{"formula": "amorphous In-Ga-Zn oxide (In:Ga:Zn = 3:1:2)", "case": "O atom (bonded to 1 Ga and 3 Zn; 3.48 Å from the defect) at interstitial H (charge -1; as a hydroxyl; nearest metals Ga at 2.3 Å, In at 2.7 Å, In at 2.7 Å, Zn at 3.1 Å and In at 3.2 Å)", "xc": "r2SCAN", "remark": "not checked against measurements; a learned potential made the glass; metals trap two of the electrons, and in HSE06 such forms are almost never as stable as charge +1; includes a lasting rearrangement of the glass; without the cell's charged background, about 0.2 eV higher per unit of positive charge; with the core hole its sign may differ", "initial-state chemical shift of the O 1s binding energy from its mean in the defect-free film [eV]": 0.08, "initial-state contribution to the O 1s binding energy shift, referenced to the same atom with no defect present [eV]": 0.29}
{"formula": "P_ad on free-standing ML 2H-MoSe2", "xc": "HSE06", "equilibrium charge state at midgap [e]": 0.00, "upper limit of the stable charge-state range [e]": 1, "q_min (stable charge states) [e]": -1}
{"formula": "reaction Al(dmap)(CH3)2* → Al(dmap)(CH3)* + CH3* on Al/Ni-terminated NiAl(110)", "case": "dmap: 1-dimethylamino-2-propoxide", "xc": "RPBE//rev-vdW-DF2", "energy of the activated complex relative to the reactant in the gas phase [eV]": 0.56}
{"formula": "a-SiO2 slab with 4.1 surface OH per nm²", "case": "reaction benzotriazole → C6H4N3* + H* (by N-H scission, opening one of the surface's Si-O bonds), lateral cell area: 1.45 nm²", "xc": "optB88-vdW//r2SCAN+rVV10", "remark": "r2SCAN+rVV10 missed its lab check on barriers; one patch of a glass that a learned potential made; the slab has a lower form", "activation barrier from the adsorbed state [eV]": 1.91, "apparent activation energy relative to the separated reactants [eV]": 0.25}
{"formula": "NH on CsCl-type RuSi(110) with mixed Ru/Si termination", "case": "simulation cell of 0.97 nm² in the surface plane", "xc": "rev-vdW-DF2", "remark": "not checked against measurements", "average formation energy per adsorbate with respect to NH3 and H2 gases, 1.0 adsorbates/nm² [eV]": -0.10, "average formation energy per adsorbate with respect to NH3 and H2 gases, 4.1 adsorbates/nm² [eV]": -0.19}
{"formula": "clean TiN(100)", "case": "reaction [C2H6N]* + Ru(PhEt)(Et-chd) → [C2H6N]Ru(PhEt)* + Et-chd (Ru(PhEt)(Et-chd) = (1-ethyl-1,4-cyclohexadiene)(ethylbenzene)ruthenium) at a full inhibitor layer of bis(dimethylamino)dimethylsilane (bound by SiMe2(NMe2)2 → SiC4H12N* + C2H6N*; 1.1 per nm²), less one molecule per cell,, 10 Pa gas pressure, 1.78 nm² cell", "xc": "transition-state theory on r2SCAN+rVV10", "remark": "not checked against measurements; from a constrained structure, not a true saddle; its electronic state is in doubt; with estimated vibrations", "log10 of the site-normalised net rate (s⁻¹) at 150 °C, parallel reactions not considered": -32.1, "log10 of the site-normalised net rate (s⁻¹) at 250 °C, parallel reactions not considered": -25.8, "log10 of the site-normalised net rate (s⁻¹) at 350 °C, parallel reactions not considered": -21.9}
{"formula": "otherwise H-covered Si(001)-2×1", "case": "cell's unreacted Si-H bonds (14, held in place) around the step Cl* + H* → HCl(g) (with one atom from each of two neighbouring top atoms that aren't dimerised (SiH-Cl and SiH-H); each site atom also has an outer H), 2.4 nm² cell", "xc": "PBEsol Born charges", "remark": "not checked against measurements; rough, from few k-points", "total IR intensity of their stretching modes before the reaction step (electric field normal to the surface) [km/mol]": 169}
{"formula": "the aqueous equilibrium [MoO2(O2)(H2O)2] + H2O2 ⇌ [MoO(O2)2(H2O)2] + H2O", "case": "ligand, in any protonation state: peroxide", "xc": "DLPNO-CCSD(T)/CBS//B3LYP-D4 plus ωB97M-V/SMD solvation with no outer waters", "remark": "not checked against measurements, and ωB97M-V/SMD's mean absolute error on binding constants is 8.1 log units", "logarithmic equilibrium constant log K at 25 °C": 7.6}
{"formula": "ionizing electron–Rh(CO)2(NO) collision in the gas phase that yields the Rh(CO)(NO) cation, a neutral CO fragment and 2 free electrons", "xc": "ωB97M-V//ωB97X-D3(BJ)", "remark": "not checked against measurements; unsure, as CCSD(T) disagrees; the double hybrid and the other functionals disagree", "thermochemical threshold at 0 K [eV]": 9.16}
{"formula": "Sc in place of Al paired with Sc in place of Al at the 180° domain wall on (21-30) in wurtzite AlN", "case": "an IDB* with a kink every 2½ cells, whose step moves those kinks, charge 0, defect at (0.333, 0.667, 0) and (-0.667, -0.333, 0) of the non-polar parent's cell, one defect per 82 Å² of wall", "xc": "r2SCAN on r2SCAN+rVV10 geometries", "remark": "not checked against measurements", "defect binding energy at the domain wall, where positive values favour binding [eV]": 0.044, "absolute difference in defect energy between the two domains [eV]": 0.000}
{"formula": "one additional H atom incorporated in an amorphous W2N matrix", "case": "one cell, most stable site, distances to neighboring W atoms 1.85, 1.88 and 1.94 Å, without ZPE correction", "xc": "PBEsol on rescaled r2SCAN geometries", "remark": "not checked against measurements; the glass itself settled at a site, which makes this unsure; a learned potential made the glass", "E_sol (most stable site, per atom, vs. H2 gas) [eV]": -0.25}
{"formula": "single Mo atom on S-deficient freestanding monolayer 1H-MoS2, one S atom removed from the top surface", "case": "adsorbed from below", "xc": "r2SCAN+rVV10", "remark": "this method missed its lab check", "out-of-plane position relative to the sheet center plane [Å]": -2.97}
{"formula": "fluorinated β-phase Ga2O3(010) with 11.6 F per square nanometre", "case": "reaction Ga* + 3 F* + Hacac(g) → Ga vacancy + GaF2(acac)(g) + HF(g) at a top Ga atom (originally bonded to 3 F and 2 O), lateral cell area of 1.37 nm²", "xc": "rev-vdW-DF2//r2SCAN+rVV10", "remark": "r2SCAN+rVV10 missed its lab check on which materials etch; the surface is metastable, as it has a lower form", "overall reaction energy, normalised to the number of atoms removed [eV]": 3.07}
{"formula": "AlN(0001), with NH2 on three in four of the top Al atoms and NH3 on the rest", "case": "reaction N-H* + Ru(tmm)(CO)3 → N-Ru(CO)3(tmm·H)* (with one of the surface's NH2 pulled off it and onto the Ru in the product's settled form, so that the unit has no bond to the surface; Ru(tmm)(CO)3 = tricarbonyl(trimethylenemethane)ruthenium), 1.00 nm² cell", "xc": "rev-vdW-DF2//r2SCAN+rVV10", "remark": "not checked against measurements; a product has no bond to the surface, and might desorb; other bonds change too; the polar slab has an unscreened field", "annealed-surface reaction energy, separated reactants to adsorbed products [eV]": 1.43}
{"formula": "monoclinic ZrO2", "sg": "P21/c", "case": "Ag on Zr's site, in its lowest form at each charge", "xc": "HSE06", "remark": "the supercell may bias an open shell's anisotropy; not checked against measurements", "biaxial strain coefficient of the formation energy ((001) plane, tensile strain positive) in charge state -2, Fermi energy at the valence-band maximum [meV/%]": -244, "rate of change of formation energy with axial tensile strain, stress applied along [100] only, charge -2, electron chemical potential at the valence band maximum [meV/%]": -83}
{"formula": "amorphous CaMgSi2O6", "case": "reaction Ca-O + H2O → Ca-OH + H-O of one molecule with one Ca-O bond, lowest found in a search over such bonds", "xc": "rev-vdW-DF2 on r2SCAN+rVV10 geometries", "remark": "the same calculation in r2SCAN+rVV10 missed its lab check on reaction energies; a learned potential made the glass; the search is unsure in glasses with a metal", "ΔE_r with respect to the isolated gas molecule and the empty glass host (exothermic if < 0) [eV]": -0.92}
{"formula": "pristine C54-TiSi2(001)", "case": "reaction MoO2Cl2 → MoO2Cl* + Cl* at a full inhibitor layer of butanethiol (bound by BuSH → C4H9S* + H*; 5.1 per nm²), less one molecule per cell,, lateral cell area: 1.57 nm²", "xc": "rev-vdW-DF2//r2SCAN+rVV10", "remark": "not checked against measurements; other bonds change too; the slab has a lower form", "reaction energy with the products still adsorbed, referenced to the separated reactants [eV]": -2.08}
{"formula": "anatase-type TiO2 with a clean exposed (101) plane", "case": "ordered monolayer of the carboxylic acid C3H6O2 (R-COOH → RCOO* + H*, R = ethyl, H* on a surface anion), surface density 5.17 molecules per nm², 2 in each cell", "xc": "rev-vdW-DF2", "remark": "this kind of calculation missed its lab check; such changes were mostly too negative; protons moved, so the layer isn't quite the equation's product", "ΔWF upon coating (vacuum-level offset, band bending not included) [eV]": -1.74}
{"formula": "Si dangling bond with two Si and one O back bonds near the Si(001)/Al2O3 interface", "case": "0.6 Å into the Si from interface 2, the lower (001) face of Si against Al2O3, total charge +1, reaction: Si-H + H on an anion → bare Si + H2", "xc": "HSE06", "remark": "one path at one site in one model; the reactants have a lower arrangement; this method missed its lab check", "E_a,fwd [eV]": 0.41, "energy of the final state relative to the initial state [eV]": 0.13}
{"formula": "m-HfO2 (-113) twin boundary", "xc": "PBEsol", "remark": "not checked against measurements; may depend on the cell's size", "grain boundary energy [J/m2]": 1.282}
{"formula": "wurtzite AlN with Ca on 8.33% of the cation sites and Si on 8.33% of the cation sites", "case": "(0001) film at +2% biaxial strain, one quasi-random Al40Ca4Si4N48 cell, single domain", "xc": "LDA", "remark": "the same calculation in r2SCAN+rVV10 missed its lab check", "effective thin-film piezoelectric coefficient d33,f (substrate-clamped, along the surface normal) [pm/V]": 7.69}
{"formula": "bare CoSi2(111), ending in a Si-Co-Si trilayer", "case": "surface Co atom (bonded to 7 Si, and to Si of the adsorbate; 0.5 Å below the adsorbate-free surface's top heavy atom) beside reacted SiH2I2 (split into SiH2 (on Co and Si) and 2 × I (on Co and Si)), coverage 0.91 per nm²", "xc": "r2SCAN+rVV10", "remark": "other products may be lower", "shortest Co-Si bond distance [Å]": 2.25, "maximum Co–Si bond length [Å]": 2.39, "d(Co–Si_ads) [Å]": 2.25}
{"formula": "scission of surface-bound CHC(O)NC into surface-bound CNCO and CH on Ru(10-15)", "xc": "r2SCAN+rVV10//rev-vdW-DF2", "remark": "the same calculation in rev-vdW-DF2 missed its lab check", "forward barrier E_a,fwd, referenced to the adsorbed reactant [eV]": 0.72}
{"formula": "monoclinic (P21/c) ZrO2 with Sc on 6.25% of the cation sites and compensating vacancies on 1.56% of the O sites", "case": "clamped to the polar phase's (111) plane at -1% biaxial strain, in its own lowest orientation, one quasi-random Zr30Sc2O63 cell", "xc": "r2SCAN+rVV10", "remark": "the monoclinic phase is strongly distorted", "effective number of nearest neighbors of Sc": 5.9, "average first-shell bond length of Sc [Å]": 2.116, "effective number of nearest neighbors of Zr": 6.3, "average first-shell bond length of Zr [Å]": 2.128, "effective number of nearest neighbors of O": 3.2, "average first-shell bond length of O [Å]": 2.130}
{"formula": "CH3CHC* -> CH2CHC* + H* on PtSi(011) with Si termination, in the b < a < c setting", "xc": "harmonic transition-state theory on rev-vdW-DF2", "remark": "this method missed its lab check on barriers; the surface itself rearranges", "log10 of the forward rate coefficient in s⁻¹ at 200 °C": 4.1, "log10 of the forward rate coefficient in s⁻¹ at 300 °C": 5.4, "log10 of the forward rate coefficient in s⁻¹ at 400 °C": 6.4}
{"formula": "P63mc 4H-SiC with 1.56% substitution of C by Sb (7.6×10²⁰ cm⁻³)", "case": "periodic supercell, dopant charge state q = 0, h site next to 4 Si, undoped r2SCAN cell parameters, site point group 3m, SOC not included", "xc": "r2SCAN", "remark": "the same calculation in HSE06 missed its lab check; another form is close in energy, and other methods may prefer it", "electron effective mass from the plasma frequency (undoped host, rigid bands, same n) [mₑ]": 0.420, "unscreened Drude plasma frequency of the pure host with equivalent rigid-band electron doping [eV]": 1.57}
{"formula": "β-Si3N4(0001) functionalized with NH2 at 6.0/nm² and NH at 6.0/nm²", "case": "band of the scissor of NH2 bonded to Si (2 modes per cell) at the reacting site after the step N-H* + Si(nPr)Cl3 → N-Si(nPr)Cl2* + HCl, lateral cell size 1.5 nm²", "xc": "rev-vdW-DF2", "remark": "such values missed their lab check in r2SCAN+rVV10; the product may have lower forms", "intensity-weighted band center in the harmonic approximation [cm-1]": 1482}
{"formula": "the aqueous cleavage of the Si-H bond of Si(OH)F2-H by OH⁻", "case": "3 further explicit waters, etchant at 1 mol/L, associative path", "xc": "ωB97M-V/C-PCM//B3LYP-D4", "remark": "this method missed its lab check", "G_rel of the reactant complex (RC) at 25 °C, with the infinitely separated reactants set to zero [kJ/mol]": -42.0, "ΔG_TS1 vs. isolated reactants (Si–O bond making plus 2 H transfers, T = 25 °C) [kJ/mol]": 8.5, "relative Gibbs energy of intermediate 1 (adduct, 25 °C, separated reactants = 0) [kJ/mol]": -59.8, "Gibbs free energy of TS2 (Si–H bond cleavage) relative to the separated reactants at 25 °C [kJ/mol]": 14.8, "Gibbs free energy of the second intermediate (bond cleaved, new group on the central atom) relative to the separated reactants at 25 °C [kJ/mol]": -2.5, "ΔG‡ of TS3 (step with 2 H transfers) with respect to the separated reactants at 25 °C [kJ/mol]": 4.9}
{"formula": "zirconium trialuminide (Al3Zr)", "sg": "I4/mmm", "case": "Mg substituting for Al, Al 4d site, D0_23 structure", "xc": "r2SCAN", "remark": "not checked against measurements", "E_f − E_f,min for Mg sites, Al-rich limit bounded by zero native defect formation energy [eV]": 1.16, "E_f − E_f,min for Mg sites, Zr-rich limit bounded by zero native defect formation energy [eV]": 0.00, "formation energy relative to the most stable Mg site, at the midpoint of the chemical potential range [eV]": 0.00}
{"formula": "isolated neutral F–Ca atom pair", "case": "lowest state found, impact parameter b = 0, vs. E_cm", "xc": "scalar-relativistic ωB97M-V", "remark": "not checked against measurements", "turning-point distance for a collision energy of 1 eV [Å]": 1.392, "turning-point distance for a collision energy of 3 eV [Å]": 1.339, "turning-point distance for a collision energy of 10 eV [Å]": 1.209, "turning-point distance for a collision energy of 30 eV [Å]": 1.006, "turning-point distance for a collision energy of 100 eV [Å]": 0.766, "turning-point distance for a collision energy of 300 eV [Å]": 0.575}
{"formula": "InGaZnO4 in the amorphous state", "case": "O atom (bonded to 1 In, 2 Ga and 1 Zn; 2.64 Å from the defect) at interstitial H (charge -1; as H on metal; nearest metals Ga at 1.7 Å, Zn at 1.8 Å, Ga at 2.9 Å, Zn at 2.9 Å and Ga at 3.2 Å)", "xc": "r2SCAN", "remark": "such values missed their lab check; a learned potential made the glass; usually not the lowest form at this charge", "¹⁷O NMR quadrupolar coupling parameter C_Q [MHz]": -3.03, "quadrupolar asymmetry parameter η_Q": 0.73}
{"formula": "fcc Ir", "sg": "Fm-3m", "case": "interstitial C, in the lowest form on its migration path", "xc": "r2SCAN", "remark": "the same calculation in PBEsol missed its lab check", "Ω_rel [Å3]": 8.2}